Within r²SCAN, AgMgF5 in No. 2 is found to have a G-modulus of 23 GPa and an elastic modulus (E) of 58 GPa.
CsRbMgCd2Te4 in Pbam was studied in r2SCAN+rVV10, where its G-modulus equals 9 GPa and its elastic modulus (E) equals 25 GPa.
stannite CuZn2GaSe4 in No. 121 (temperature: 300) was studied in HSE06, where its BTE-predicted c-direction phonon thermal conductivity κ_ph at 300 K in HSE06 equals 9.23 W m⁻¹ K⁻¹.
Within r²SCAN, Fe3Co3Ni2 in No. 99 is found to have a G-modulus of 95 GPa and an elastic modulus (E) of 246 GPa.
Within r2SCAN+rVV10, the (112) surface of Cu2BeSnTe4 in I-4 (remark: may be polar) is found to have a γ_surf of 0.51 J m-2.
NaMg2Br5 in No. 63 was studied in HSE06, where its computed bandgap equals 4.60 eV.
MgNi3O7 in No. 173 was studied in r²SCAN, where its G-modulus equals 44 GPa and its elastic modulus (E) equals 118 GPa.
Within r2SCAN's bands fitted to HSE06's (with spin-orbit coupling), triberyllium dinitride in No. 194 (temperature: 300, bands: hse06, carriers: electrons, doping: 19) is found to have an input bandgap (HSE06+SOC) of 4.64 eV.
Within r²SCAN, Cu5NiGa2S8 in No. 44 is found to have a largest atomic magnetic moment of 1.05 Bohr magnetons, a J_s of 0.00 T, a magnitude of the spin polarization at the Fermi level of 0.00 % and an energy change from FM to the most stable non-FM ordering of -19 meV per magnetic atom.
the (11-20) MoTc surface in No. 164 was studied in r2SCAN+rVV10, where its γ_surf equals 3.22 J m-2.
CdAlSiAs3 in No. 20 was studied in HSEsol, where its total magnetic moment per atom equals 0.00 Bohr magnetons per atom.
witherite (barium carbonate) was studied in HSE06, where its ε(0) equals 7.9. Measurements on it find a static permittivity of 8.53 (291 K, at 200 kHz).